Computed values

* Fe2RuPt8 (space group C2/m): r²SCAN volume 15 Å³/atom
* AgCrHfS<sub>4</sub> (space group P2/m, monoclinic): r²SCAN volume 20 Å³/atom